Simulation summary

* Sc2YN3 (P-3m1, no. 164), Zr on the Sc site, 1 of 8 replaced: vdW-DF (remark: doubtful: it includes the strain energy of another functional's geometry) substitution energy E_sub -0.1 eV
* Ti5Se4 (I4/m, no. 87), Ir on the Ti site (12-fold site), 1 of 15 replaced: LAK (remark: doubtful: it includes the strain energy of another functional's geometry) substitution energy E_sub 0.5 eV
* NiGaF6 (R-3), Cd substituting for Ga, 1 in 4: DFT (LDA) (remark: doubtful: it includes the strain energy of another functional's geometry) substitution energy E_sub 3.0 eV
* AlScO3 perovskite (Pnma, no. 62), Ta on the Al site, 1 of 8 replaced: hybrid DFT (HSE06) substitution energy E_sub 4.4 eV
* Cu4IrHf (F-43m, no. 216), Pd on the Ir site, 1 of 4 replaced: SOGGA substitution energy E_sub -0.4 eV
* V2Sr3O8 (R-3m, no. 166), Al on the vanadium site, 1 of 8 replaced: hybrid DFT (HSE06) (remark: doubtful: two programs disagree under PBEsol) substitution energy E_sub 5.7 eV
* ordered Sn0.125Ge0.625Si0.25 (I-4, no. 82), Al on the Sn site, 1 of 5 replaced: PET-OMAD-S (machine-learned potential) substitution energy E_sub -0.1 eV
* D019 GaFe3, Ni on the Fe site, 1 of 18 replaced: DFT (r2SCAN) substitution energy E_sub -0.3 eV
* In6Ir (P4/mmm, no. 123), Ge on the In site (site 1 of 3), 1 of 24 replaced: DFT (PBEsol) (remark: doubtful) substitution energy E_sub 0.1 eV
* Pt3VTiSi5 (P3m1, no. 156), Ag on the Pt site (site 3 of 3), 1 of 9 replaced: DFT (r2SCAN) substitution energy E_sub 2.7 eV
* SrPt2Cd4 (P42/mnm), Pd substituting for Pt, 1 in 8: hybrid DFT (HSE06) substitution energy E_sub 0.1 eV
* IrSr3LiO6 (R-3c, no. 167), Ru on the Ir site, 1 of 4 replaced: vdW-DF-cx (remark: doubtful: it includes the strain energy of another functional's geometry) substitution energy E_sub -0.8 eV
* Co8RhTa3 (P2/m, no. 10), Nb on the Ta site (next to 10 Co and 2 Rh), 1 of 6 replaced: PET-OMAD-S (machine-learned potential) substitution energy E_sub 0.3 eV
* AlB2-type ScB2, vanadium on the Sc site, 1 of 8 replaced: hybrid DFT (HSE06) substitution energy E_sub 0.2 eV
* TiAl2 (P63/mmc), V substituting for Ti, 1 in 12: hybrid DFT (HSE06) substitution energy E_sub 1.0 eV
* Ti2Nb5Mo (I4/mmm), W substituting for Nb (14-fold site), 1 in 20: hybrid DFT (HSE06) substitution energy E_sub 0.0 eV